First-principles data

With DFT-PBEsol, we obtain for the band of the rock of CH3 bonded to C (mixed with the N-C stretch of CH3 bonded to N; the lower in wavenumber of 2 such; one mode per cell) at the reacting site after the step Si-H* + Hf(NEtMe)4 → Si-NEtMe* + HfH(NEtMe)3 on H-terminated Si(100)-(2×1) (one H per dimer atom) (lateral cell size 1.2 nm²) (remark: not checked against measurements; the product may have lower forms) an IR band intensity per simulation cell (electric field along the surface normal) of 24 km/mol.

With r2SCAN+rVV10, we obtain for the band of the Zr-O stretch of O bonded to Hf and Zr (mixed with the skeletal bend at Hf bonded to five O; skeletal bend at Zr bonded to three Cl and two O; one mode per cell) at the reacting site after the step Hf-O-H* + ZrCl4 → Hf-O-ZrCl3* + HCl (earlier: HfCl4 binds at O-H and loses Cl as HCl, then H2O replaces the grafted group's Cl with OH, releasing HCl (three times)) on α-cristobalite SiO2(101) surface with 4.9 single silanol groups per nm² (lateral cell size 1.6 nm²) (remark: not checked against measurements; the product may have lower forms; less sure, as it couples to atoms that were held) an IR band intensity per simulation cell (electric field along the surface normal) of 21 km/mol.

Calculations on the band of the antisymmetric N-H stretch of weakly hydrogen-bonded NH2 bonded to Si (one mode per cell) at the reacting site after the step N-H* + SiH3(NiPr2) → N-SiH3* + HNiPr2 on NH2/NH-terminated β-Si3N4(0001) (6.0 NH2 nm⁻², 6.0 NH nm⁻²) (lateral cell size 1.5 nm²) with DFT-PBEsol (remark: not checked against measurements; the product may have lower forms) yield an IR band intensity per simulation cell (electric field along the surface normal) of 6.6 km/mol.

Calculations on the band of the bend of NH bonded to three Al (the lower in wavenumber of 2 such; 2 modes per cell) at the reacting site before the step N-H* + HfCl4 → N-HfCl3* + HCl on AlN(10-10) fully covered with Al–NH2 and N–H groups (one adsorbate per top-layer Al or N) (lateral cell size 0.9 nm²) with r2SCAN+rVV10 (remark: not checked against measurements) yield an IR band intensity per simulation cell (electric field along the surface normal) of 1.5 km/mol.

Calculations on the band of the O-H stretch of hydrogen-bonded OH bonded to two Hf (2 modes per cell) at the reacting site before the step O-H* + SiMe3(NMe2) → O-SiMe3* + HNMe2 on hydroxylated (001) surface of monoclinic HfO2 with 7.6 bridging OH groups per nm² (lateral cell size 1.1 nm²) with r2SCAN+rVV10 (remark: not checked against measurements) yield an IR band intensity per simulation cell (electric field along the surface normal) of 8.2 km/mol.

Calculations on the band of the bend of GeH bonded to three Ge (2 modes per cell) at the reacting site before the step PH3(g) → PH2* + H* (at two bonded surface atoms (bare Ge and bare Ge)) on otherwise H-terminated Ge(110) (lateral cell size 1.4 nm²) with DFT-PBEsol (remark: not checked against measurements) yield an IR band intensity per simulation cell (electric field along the surface normal) of 1.2 km/mol.

With rev-vdW-DF2, we obtain for the band of the antisymmetric deformation of CH3 bonded to Si (mixed with the antisymmetric deformation of CH3 bonded to N; 6 modes per cell) at the reacting site after the step SiMe3(NMe2) → SiMe3* + NMe2* on clean (0001) face of α-phase Al2O3 (lateral cell size 1.4 nm²) (remark: not checked against measurements; the product may have lower forms) an IR band intensity per simulation cell (electric field along the surface normal) of 11 km/mol.

With DFT-PBEsol, we obtain for the band of the bend of OH bonded to three La (the highest in wavenumber of 6 such; one mode per cell) on (0001)-oriented hexagonal La2O3 with a hydroxylated surface (OH coverage: 10.0 nm⁻²) (lateral cell size 1.2 nm²) (remark: not checked against measurements; one of several forms of this termination) an IR band intensity per simulation cell (electric field along the surface normal) of 0.1 km/mol.